Calculated properties

Within r2SCAN, Ca on Al's site next to interstitial H in α-Al2O3 in R-3c (charge 0, C1 symmetry, local vibrational mode: the highest of 2, mainly a stretch of O-H) is found to have a H→D isotope shift of the defect's harmonic vibrational frequency of -932.2 cm^-1, a ratio of harmonic wavenumbers before and after replacing the H atom in the defect with deuterium of 1.376 and a harmonic wavenumber shift Δν for ¹⁸O-for-¹⁶O substitution at one oxygen atom 0.98 Å from the defect's hydrogen of -10.4 cm^-1.